DFT results

* L12 Au3Pd (No. 221), neutral gold vacancy (V_Au), supercell size: 32 atoms: PBEsol (remark: doubtful) density of states N(E) averaged over approximately E_F ± 0.4 eV 0.411 states/eV per atom